DFT results

Formula; Space group; System; Functional; Remark; Result
BaPbTi2O6; #6; -; PBEsol; -; harmonic average of the effective mass of holes over crystal directions 0.604 m0
MgCdZn8O10; #156; -; PBEsol; doubtful: the gap is so narrow that the bands may be inverted; harmonic average of the effective mass of holes over crystal directions 0.690 m0
B12PbSn; P4/mmm; at 12 GPa; PBE; doubtful; harmonic average of the effective mass of holes over crystal directions 0.396 m0
Y2Sc2InGa2N7; #44; (010) plane strained biaxially by -1%; PBEsol; -; "harmonic average of the effective mass of holes over crystal directions 0.506 m0; E_strained − E_unstrained 3.052 meV per atom; mean in-plane stress (negative in compression) -4.228 GPa"